Computed values

Crystal, Space group, System, Method, Remark, Result
InSb, No. 216, "(111) nanotwin three interplanar spacings thick, two interfaces together, periodic repeat of 57 Å", HSE06 on r²SCAN geometries, not checked against measurements; the cell has little or no gap, theoretical energy gap E_g of the pristine crystal (no fault) 0.251 eV
O_i in a-In-Ga-Zn-O (In:Ga:Zn = 1:3:6), -, "at a site where it rests at charge 0 as a peroxide ion, with O bonded to Ga at 1.95 Å, Zn at 2.00 Å, Zn at 2.23 Å, and O bonded to In at 2.31 Å, In at 2.36 Å", HSE06 (relaxed in HSE06), "a learned potential made the glass; not checked against measurements, and a related check on crystals missed; one site in one model", transition level ε(0/-) measured down from the CBM 0.84 eV; transition level ε(0/-) measured from the VBM 1.78 eV
"Ru(0001), with a quarter layer of O in hcp hollows (2×2)", -, "C atom (in C9H9O3Ru; bonded to 3 C and Ru; one of 2 alike) of the adsorbed product of the step Ru(dmbd)(CO)3 → C9H9O3Ru* + H* (Ru(dmbd)(CO)3 dissociates at a C-H bond of one of the diene's methyls; dmbd = 2,3-dimethylbutadiene), coverage 0.99 per nm²", PBEsol ΔSCF on r²SCAN+rVV10 geometries, not checked against measurements; the product may have lower forms, "core-level C 1s binding-energy shift (relative to C bonded to 3 C and Ru in gaseous Ru(dmbd)(CO)3, after adding the adsorbate-free surface's work function) -1.04 eV"
Fe + I system (two neutral atoms in free space), -, "lowest-energy state found, zero impact parameter, as a function of c.m. collision energy", scalar-relativistic ωB97M-V, not checked against measurements, classical turning point at 1 eV 1.877 Å; classical turning point at 3 eV 1.789 Å; classical turning point at 10 eV 1.611 Å; classical turning point at 30 eV 1.388 Å; classical turning point at 100 eV 1.110 Å; classical turning point at 300 eV 0.867 Å
GaN(10-10) (initially clean) + 6.1 HF(ads) per nm², -, lateral cell area of 0.99 nm², rev-vdW-DF2//r²SCAN+rVV10, -, "vacuum level offset between the modified and unmodified surfaces (modified minus unmodified), referenced to the bulk-like region of the slab 1.81 eV"
gas-phase cleavage of (CF3CO)2O⁺ into CF3C(O)OCO and CF3 with charge retention on CF3, -, parent molecule: trifluoroacetic anhydride, ωB97M-V//ωB97X-D3(BJ), not checked against measurements, dissociation energy at 0 K 1.58 eV
low-density a-InGaZnO4 (ρ = 5.24 g/cm³), -, "O atom (bonded to 3 In and 1 Ga; to 2 In and 1 Ga without the defect; 3.19 Å from the defect) at an O vacancy holding one H (charge +1; as H on metal; the missing O was bonded to 1 In, 1 Ga and 1 Zn; nearest metals Zn at 1.8 Å, In at 2.0 Å, Ga at 2.8 Å, Zn at 3.0 Å and Zn at 3.3 Å)", HSE06 on r²SCAN geometries, such values missed their lab check; a learned potential made the glass; the structure isn't a minimum in HSE06, ¹⁷O C_Q 2.75 MHz
OH-terminated amorphous SiO2 (4.1 OH nm⁻²), -, "C atom (in C8H11O2Si; bonded to 3 H and O; one of 2 alike) of the adsorbed product of the step O-H* + SiPh(OMe)3 → O-SiPh(OMe)2* + MeOH, adsorption density 0.69 nm⁻²", r²SCAN on r²SCAN+rVV10 geometries, "one small patch, and a learned potential made the glass; the surface is metastable, as it has a lower form; the product may have lower forms", "C Bader charge (ground state) 0.51 e; atoms-in-molecules (AIM) charge on C with the core vacancy present and its charge counted -0.55 e; screening electrons gained by the adsorbate with the core hole (Bader count, which overstates charge transfer) 0.05; spread of the C 1s initial-state shifts across like atoms (highest minus lowest) 0.06 eV"
wurtzite ZnO, P63mc, "Na on Zn's site, charge -1, no free-carrier scattering, 1e20 defects/cm³, averaged over directions", r²SCAN + T-matrix and Boltzmann transport, this method missed its lab check on dopants that give free carriers; the defect's scattering is probably a little low, "thermal conductivity (lattice part, 200 K) 61.8 W/m·K; thermal conductivity (lattice part, 400 K) 28.8 W/m·K; thermal conductivity (lattice part, 600 K) 18.1 W/m·K"
anatase-type TiO2 containing 1 interstitial Li and 1 Ti-site In for every 8 formula units, -, "lowest-energy configuration found, zero stress, space group Cm, ideal anatase axes with a ≤ b", LDA, not checked against measurements, a-axis length 3.780 Å; b 3.817 Å; lattice parameter c 9.621 Å; volume per formula unit 34.70 Å³; maximum deviation of the cell angles from 90° 0.1 degrees
In + Cs system (two neutral atoms in free space), -, "lowest electronic state found, positive when Cs carries the partial positive charge", scalar-relativistic r²SCAN, -, dipole moment at a separation of 0.8 Å -1.41 D; dipole moment at a separation of 0.9 Å 0.40 D; dipole moment at a separation of 1 Å 2.51 D; dipole moment at a separation of 1.1 Å 3.92 D; dipole moment at a separation of 1.2 Å 4.89 D; dipole moment at a separation of 1.3 Å 5.58 D
β-Si3N4(0001) with 6.0 NH2 and 6.0 NH per nm², -, "band of the Si-N stretch of NH2 bonded to Si (mixed with the motion of the slab's own bonds; one mode per cell) at the reacting site after the step N-H* + SiMe2(NMe2)2 → N-SiMe(NMe2)2* + CH4, 1.5 nm² cell", r²SCAN+rVV10, not checked against measurements; the product may have lower forms, IR intensity per cell with the field normal to the surface 12 km/mol
H2O + GeF3(SiH3) reaction yielding GeF3(OH) + SiH4 in water, -, "purely implicit solvation in pure water, undissociated molecules at 1 M", ωB97M-V/SMD//B3LYP-D4, checked against only a few measurements, Gibbs free energy of reaction at 25 °C 4.5 kJ mol⁻¹; ΔE_rxn (electronic) 21.4 kJ mol⁻¹
"polar orthorhombic ZrO2 doped with 6.25% Ce (cation-site basis), dopant-ordered by filling adjacent cation planes perpendicular to the Pca2_1 c axis in turn", -, "unstressed, Zr30Ce2O64 simulation cell, uniform polarization switching through a tetragonal intermediate structure", r2SCAN, not checked against measurements, "switching barrier E_b 28.8 meV per formula unit; total energy change on polarization reversal with the dopant configuration frozen 0.0 meV per formula unit; spontaneous polarisation along c, taken as half the switched charge 48.6 μC/cm2"
amorphous In-Ga-Zn-O (In:Ga:Zn = 5:1:3), -, "O atom (bonded to 3 In; 3.26 Å from the defect) at an O vacancy holding one H (charge +1; as H on metal; the missing O was bonded to 2 In, 1 Ga and 1 Zn; nearest metals In at 2.0 Å, In at 2.2 Å, Zn at 2.5 Å, Ga at 2.8 Å and Zn at 3.6 Å)", r2SCAN, such values missed their lab check; a learned potential made the glass; the structure isn't a minimum in HSE06, ¹⁷O C_Q 5.83 MHz; EFG tensor asymmetry 0.64
gaseous TiHF, -, name: fluorohydridotitanium, CCSD(T)//ωB97X-D3(BJ), not checked against measurements; a ground state's spin is unsure, adiabatic EA 0.75 eV; vertical detachment energy (VDE) of the anion 0.79 eV